DFT results

crystal & case & method & angle between the Ge–F and Ge–H bonds [degrees] \\
\hline
gaseous GeHF2Cl & name: chlorodifluorogermane & ωB97X-D3(BJ) & 111 \\